Formula & Space group & Case & Method & Result \\
\hline
hexagonal LuCuCd & P63/mmc & - & HSE & softest optical mode frequency at q = 0 (negative if unstable) 69.89 cm⁻¹ \\
tetragonal Mg2WRh3 & P4/mmm & - & r²SCAN & (ρλ)_c 9.384 10⁻¹⁶ Ω m² \\
tetragonal Zr4GeSi & I422 & - & r²SCAN & ΔE_f -0.82 eV per atom \\
rhombohedral Cd5ZnSSe5 & R3 & biaxial ε_∥ = +0.5%, (0001) plane & HSE12s & computed E_gap 1.86 eV \\